Simulation summary

When cyclo[CH2CH2CH2CH2CH] adsorbed on Al-terminated Al3Ti(110) is calculated with rev-vdW-DF2, the adsorbate net charge from Bader charge analysis is -0.72 e, the work-function difference between the surface with and without the adsorbate, one adsorbate per 1.4 nm² is -0.03 eV and the highest unscaled harmonic adsorbate frequency ω$_{max}$ is 2991 cm-1. We ran optB88-vdW//r²SCAN+rVV10 on (2,4-dimethylpentadienyl)(ethylcyclopentadienyl)ruthenium adsorbed on a full inhibitor layer of butylphosphonic acid (bound by BuPO3H2 → PC4H10O3* + ½ H2; 5.6 per nm²) on clean (100)-oriented TiN surface (1.78 nm² supercell) (remark: not checked against measurements; its electronic state is in doubt) and found that its adsorption energy for molecular (undissociated) adsorption, negative if favorable is -0.61 eV. When the reaction 6 AlH3(N(CH3)3)(g) + Ru(CO)4(g) → RuAl6(s) + 6 N(CH3)3(g) + 4 CO(g) + 9 H2(g) is calculated with optB88-vdW//rev-vdW-DF2 (remark: this method missed its lab check, putting depositions too far uphill), the reaction energy (electronic) is 0.97 eV, the reaction free energy at 200 °C with each gas at 1 bar is -6.55 eV, the reaction free energy at 300 °C with each gas at 1 bar is -7.99 eV and the reaction free energy at 400 °C with each gas at 1 bar is -9.45 eV. When the reaction RhCl2* + H* → RhCl* + HCl* on Al/Rh-terminated RhAl(110) is calculated with RPBE//rev-vdW-DF2 (remark: only an estimate, as no saddle converged), the activation energy relative to the separately adsorbed reactants is 1.43 eV. When wurtzite AlN doped with 50% Sc on the cation sites ((0001) film, +2% biaxial strain, one Al$_{24}$Sc$_{24}$N$_{48}$ SQS, single-domain) is calculated with r²SCAN+rVV10, the clamped-ion piezoelectric coefficient e33 is -0.12 C/m², the e33^int is 5.14 C/m² and the clamped-ion C33 is 315 GPa. We ran r²SCAN+rVV10 on Ga and Y co-doped wurtzite AlN (8.33% and 8.33% of cation sites, respectively) (single-domain, fully relaxed Al$_{40}$Ga$_4$Y$_4$N$_{48}$ supercell, one special quasi-random structure) and found that its clamped-ion piezoelectric coefficient e33 is -0.51 C/m², its e33^int is 2.07 C/m² and its clamped-ion C33 is 437 GPa. We ran r²SCAN ΔSCF on an O atom (of a hydroxyl; neighbours Zn at 2.12 Å (which has 4 O), In at 2.22 Å (6 O), In at 2.23 Å (5 O); H at 0.975 Å; 0.97 Å from the defect) at interstitial H (charge +1; as a hydroxyl; nearest metals In at 2.5 Å, Zn at 2.6 Å, In at 2.8 Å, In at 2.8 Å and Zn at 2.8 Å) in amorphous In-Ga-Zn oxide (In:Ga:Zn = 3:1:1) (remark: a learned potential made the glass; includes a lasting rearrangement of the glass; without the cell's charged background, about 0.2 eV higher per unit of positive charge) and found that its O 1s binding energy relative to the average for oxygen in the defect-free film is 1.65 eV. When a free-standing (010) film of 9 cation layers cut from θ (C2/m) Al2O3 (indexed on a 11.8 × 2.9 × 5.6 Å cell, bare) is calculated with one-shot HSE06 on r²SCAN+rVV10 orbitals and geometries (remark: this method missed its lab check; the k-mesh can miss a band edge), the ionization energy from the bulk VBM averaged over both surfaces is 8.41 eV. When complex formation in water (HF + [WOF$_6$]²⁻ → [WF$_7$(OH)]²⁻) is calculated with ωB97M-V/SMD//B3LYP-D4 with 12 explicit outer waters plus a DLPNO-CCSD(T) correction found without them (remark: not checked against measurements, and ωB97M-V/SMD's mean absolute error on binding constants is 1.8 log units), the base-10 logarithm of the equilibrium constant at 25 °C is -20.1. We ran optB88-vdW//rev-vdW-DF2 on the reaction CH3N(C)CHC* → CH3NC* + CHC* on Co(0001) (remark: not checked against measurements) and found that its reaction energy relative to isolated adsorbed species, without coadsorbate interactions is 0.04 eV. We ran r²SCAN-D4//ωB97X-D3(BJ) on dissociative electron capture by gaseous HfCl$_3$(O$_2$CH) to form the HfCl$_3$⁻ anion and neutral O$_2$CH (remark: not checked against measurements) and found that its reaction threshold energy from thermochemistry at 0 K is 4.22 eV. When an isolated pair of neutral As and Sb atoms (lowest electronic state found, relative to the separate atoms) is calculated with scalar-relativistic CCSD(T) (remark: not checked against measurements), the interaction energy at a separation of 0.8 Å is 503.7 eV, the interaction energy at a separation of 0.9 Å is 306.8 eV, the interaction energy at a separation of 1 Å is 189.8 eV, the interaction energy at a separation of 1.1 Å is 120.2 eV, the interaction energy at a separation of 1.2 Å is 77.64 eV and the interaction energy at a separation of 1.3 Å is 50.48 eV.